Computed values

[r2SCAN] zinc-blende ZnSe (F-43m): calculated E_g^dir = 1.87 eV; vs lab value: band gap = 2.69 eV (bulk, UV-Vis absorption)
[r2SCAN+rVV10] PSCl2F (Pnma): calculated E_g^dir = 4.27 eV